Calculated properties

Calculations on the Ca-Ni-Pt-Ga compound Ca$_{2}$NiPtGa [Imm2] with MACE-MPA-0 (machine-learned potential) yield a compression modulus of 62 GPa.
Calculations on BaScS2F [P4/mmm] with DFT-PBEsol yield a compression modulus of 77 GPa.
With MACE-MPA-0 (machine-learned potential), we obtain for Y2PdSn [Amm2] a compression modulus of 61 GPa.
Calculations on calcium tin arsenide (Ca$_{4}$SnAs$_{7}$) [Cm] with DFT-PBEsol yield a compression modulus of 49 GPa.
With PET-OMat-S (machine-learned potential), we obtain for CaMgLa2 [Pmm2] a compression modulus of 23 GPa.
Calculations on ordered PbSe$_{0.5}$S$_{0.5}$ [P4/mmm] with DFT-PBEsol yield a compression modulus of 56 GPa.
With DFT-PBEsol, we obtain for the Ag-Ru compound Ag$_{2}$Ru$_{5}$ [I4/mmm] a compression modulus of 232 GPa.
With DFT-PBEsol, we obtain for SrCF [C2/m] a compression modulus of 56 GPa.
Calculations on Al$_{2}$GaP$_{2}$N [Imm2] with DFT-PBEsol yield a compression modulus of 108 GPa.
Calculations on indium gallium aluminum phosphide (InGaAlP$_{3}$) [Cmc2$_{1}$] with DFT-PBEsol yield a compression modulus of 78 GPa.
Calculations on SnPb$_{3}$SeTe$_{3}$ [P4/mmm] with optB88-vdW yield a compression modulus of 40 GPa.
Calculations on scandium bismuth sulfide (ScBiS$_{3}$) [P2$_{1}$/m] with DFT-PBEsol yield a compression modulus of 35 GPa.
With DFT-PBEsol, we obtain for potassium sodium arsenide (KNa$_{2}$As) [Pmmn] a compression modulus of 16 GPa.
With PET-OMAD-S (machine-learned potential), we obtain for Ba$_{4}$Zn$_{2}$SbAsBi$_{2}$ [Cm] a compression modulus of 27 GPa.
With DFT-PBEsol, we obtain for BiTl$_{2}$AsTe$_{4}$ [P2/m] a compression modulus of 37 GPa.
Calculations on the Hf-Cu-Sn compound HfCuSn [F$\bar{4}$3m] with DFT-PBEsol yield a compression modulus of 122 GPa.